Crystal & Space group & Method & Remark & Highest-frequency Γ mode without LO–TO splitting [1/cm] \\
\hline
Ca2AlNbO6 & Fm-3m & SevenNet-l3i5 (machine-learned potential) & without LO-TO splitting & 864 \\